Task: estimate the SevenNet-0 (machine-learned potential) result for a (110)-oriented surface of Mo3 Nb2 Ta1 (P4/mmm, #123) (film 4.5 angstroms in thickness).
Answer: γ_surf 2.39 J/m^2

Q: What does r2SCAN+D3(BJ)-ATM give for the (10-10) surface of SrPdIn (P-62m) (19.6 Å film)?
A: The γ_surf is 0.93 J/m^2.

Q: What does DFT (LDA) give for a (110)-oriented surface of Ag1 Au1 Cu1 Pd1 (P4mm, #99) (film 8.1 angstroms in thickness) (remark: doubtful: it includes the strain energy of another functional's geometry)?
A: The γ_surf is 1.76 J/m^2.

Q: What does DFT-PBEsol give for a (110)-oriented surface of lithium magnesium nitride (F-43m, #216) (film 7.0 angstroms in thickness)?
A: The γ_surf is 1.42 J/m^2.

Task: estimate the DFT (LDA) result for the (101) surface of alpha-TeO2 (P41212) (12.2 Å film) (remark: doubtful: it includes the strain energy of another functional's geometry).
Answer: γ_surf 0.51 J/m^2

Q: What does PET-OMAD-S (machine-learned potential) give for a (010)-oriented surface of Nb1 Pt1 Si1 (Pnma, #62) (film 3.8 angstroms in thickness)?
A: The γ_surf is 2.35 J/m^2.

Q: What does DFT (LDA) give for the (010) surface of Ca2AlBiO6 (P21/c) (5.6 Å film) (remark: doubtful: it includes the strain energy of another functional's geometry)?
A: The γ_surf is 1.32 J/m^2.

Q: What does DFT-r2SCAN give for a (010)-oriented surface of Ru3 Sc2 Si3 Ti1 (Amm2, #38) (film 17.4 angstroms in thickness)?
A: The γ_surf is 2.30 J/m^2.

Task: estimate the DFT-HSE06 result for a (110)-oriented surface of K1 Na1 Pd1 Se2 (Cmc2₁, #36) (film 3.6 angstroms in thickness) (remark: doubtful: it includes the strain energy of another functional's geometry).
Answer: γ_surf 0.55 J/m^2

Q: What does r2SCAN+rVV10 give for a (010)-oriented surface of Mo1 W2 (Cmcm, #63) (film 13.3 angstroms in thickness) (remark: doubtful: it includes the strain energy of another functional's geometry)?
A: The γ_surf is 3.64 J/m^2.

Q: What does DFT-HSE06 give for a (110)-oriented surface of Al2 Ni1 Rh1 (Fm-3m, #225) (film 12.4 angstroms in thickness) (remark: doubtful: it includes the strain energy of another functional's geometry)?
A: The γ_surf is 1.63 J/m^2.

Task: estimate the HSE03 result for a (110)-oriented surface of MnP-type platinum monogermanide (Pnma, #62) (film 9.4 angstroms in thickness) (remark: doubtful: it includes the strain energy of another functional's geometry).
Answer: γ_surf 1.34 J/m^2

Q: What does DFT-PBEsol give for the (110) surface of Heusler ZrNi2In (Fm-3m) (4.4 Å film)?
A: The γ_surf is 1.69 J/m^2.

Q: What does PET-OMat-S (machine-learned potential) give for a (100)-oriented surface of Mg5 S4 Se1 (I4/mmm, #139) (film 7.4 angstroms in thickness)?
A: The γ_surf is 0.76 J/m^2.

Q: What does DFT-PBEsol give for the (100) surface of AgTaO3 (P4/mbm) (11.0 Å film)?
A: The γ_surf is 0.96 J/m^2.

Task: estimate the PET-OMat-S (machine-learned potential) result for a (0001)-oriented surface of B1 Pd6 Y2 (R-3m, #166) (film 9.3 angstroms in thickness) (remark: doubtful).
Answer: γ_surf 1.03 J/m^2

Task: estimate the DFT-PBEsol result for a (311)-oriented surface of simple cubic polonium (film 5.0 angstroms in thickness).
Answer: γ_surf 0.39 J/m^2

Task: estimate the DFT-r2SCAN result for a (100)-oriented surface of N5 Sc4 Y1 (I4/m, #87) (film 14.4 angstroms in thickness).
Answer: γ_surf 1.73 J/m^2

Q: What does DFT-r2SCAN give for a (100)-oriented surface of Cu2 Si2 U1 (I4/mmm, #139) (film 5.8 angstroms in thickness) (remark: doubtful)?
A: The γ_surf is 1.81 J/m^2.

Task: estimate the DFT-r2SCAN result for a (11-20)-oriented surface of Cd3 Mg2 S1 Se4 (R3m, #160) (film 4.2 angstroms in thickness).
Answer: γ_surf 0.37 J/m^2

Measurements on Au (fcc, Fm-3m) find a mean surface energy of 1.4 J/m².
Task: estimate the PET-OMat-S (machine-learned potential) result for a (100)-oriented surface of gold (C2/m, #12) (film 8.9 angstroms in thickness).
Answer: γ_surf 0.71 J/m^2

Q: What does DFT-r2SCAN give for a (001)-oriented surface of B1 Ni1 Ta1 (Cmcm, #63) (film 9.1 angstroms in thickness)?
A: The γ_surf is 3.27 J/m^2.

Q: What does DFT-r2SCAN give for a (110)-oriented surface of As4 Bi1 La5 (I4/mmm, #139) (film 12.4 angstroms in thickness)?
A: The γ_surf is 0.56 J/m^2.

Q: What does EAM (force field) give for the (11-20) surface of Ag3Cu2Al3 (P3m1) (5.7 Å film)?
A: The γ_surf is 1.19 J/m^2.

Q: What does HSE12s give for a (10-10)-oriented surface of Cr1 Rh5 (P-62m, #189) (film 12.0 angstroms in thickness) (remark: doubtful: it includes the strain energy of another functional's geometry)?
A: The γ_surf is 2.48 J/m^2.

Q: What does DFT-HSE06 give for the (101) surface of VRh (P4/mmm) (8.7 Å film) (remark: doubtful: it includes the strain energy of another functional's geometry)?
A: The γ_surf is 2.58 J/m^2.

Q: What does DFT-PBEsol give for a (110)-oriented surface of Ga3 Ti2 (P4/m, #83) (film 8.8 angstroms in thickness)?
A: The γ_surf is 2.21 J/m^2.

Q: What does DFT-PBEsol give for a (11-20)-oriented surface of Ag1 Co1 H6 K2 (P-3m1, #164) (film 8.4 angstroms in thickness)?
A: The γ_surf is 0.35 J/m^2.

Q: What does DFT-PBEsol give for a (110)-oriented surface of Ag4 Au1 (I4/mmm, #139) (film 4.1 angstroms in thickness)?
A: The γ_surf is 1.17 J/m^2.

Task: estimate the HISS result for the (110) surface of HfZr5In4 (P4/mmm) (8.8 Å film) (remark: doubtful: it includes the strain energy of another functional's geometry).
Answer: γ_surf 1.59 J/m^2

Q: What does DFT-r2SCAN give for a (10-10)-oriented surface of Cu4 Ge2 Mn3 (P-62m, #189) (film 12.0 angstroms in thickness)?
A: The γ_surf is 1.25 J/m^2.

Task: estimate the MACE-MPA-0 (machine-learned potential) result for a (10-10)-oriented surface of In3 Pt2 (P-3m1, #164) (film 11.8 angstroms in thickness).
Answer: γ_surf 0.97 J/m^2